First-principles data

| Compound | Space group | Case | Theory | Remark | Result |
|---|---|---|---|---|---|
| WTi2 | P-3m1, no. 164 | - | r2SCAN meta-GGA | - | E_form 0.01 eV atom⁻¹ |
| LuZnBe(PO4)F4 | Cm | - | r2SCAN meta-GGA | - | average volume per atom 12.2 Å^3/atom |
| TbHSe | P-6m2 | neutral Tb vacancy, Tb-rich | r2SCAN meta-GGA | - | defect formation enthalpy ΔH_f 7.65 eV |
| CuPS2 | C2/c, no. 15 | - | HSE06 hybrid DFT | - | calculated energy band gap 1.92 eV |
| BeCo2O4 | Pnma | - | HSE06 hybrid DFT | - | E_form -1.76 eV atom⁻¹ |
| OsNdB4(0 4 1) | Pbam, no. 55 | - | r2SCAN meta-GGA | - | WF 3.99 eV |
| Zn3Ni2Si(1 0 0) | Fd-3m, no. 227 | - | r2SCAN meta-GGA | on the Ni2Zn side of (100), O next to Ni and Zn, H to Ni | dissociative adsorption barrier of gas-phase H2O (r2SCAN) 0.30 eV; r2SCAN activation energy for dissociation of adsorbed H2O 0.85 eV; E_TS for H2O dissociation in r2SCAN 0.3 eV |
| Zr2ScC2N | P-3m1, no. 164 | - | r2SCAN meta-GGA | - | average volume per atom 12.7 Å^3/atom |